{"compound": "2H-MoSe2:O (P63/mmc, 6.25% Se-site substitution, [O] = 2.0×10²¹ cm⁻³)", "system": "periodically doped bulk layered solid, neutral dopants, cell held at the pristine r2SCAN+rVV10 size and shape, no spin-orbit interaction", "method": "HSE06 on r²SCAN+rVV10 geometries", "remark": "not checked against measurements", "Ev(doped) − Ev(undoped) for the lowest sublevel of the split edge [eV]": -0.696, "lowest-sublevel spectral weight of the split valence band edge Ev [%]": 9, "doping-induced shift of the second-lowest VBM-derived level [eV]": 0.153, "Bloch spectral weight of the second level of the split VBM in order of increasing energy [%]": 84}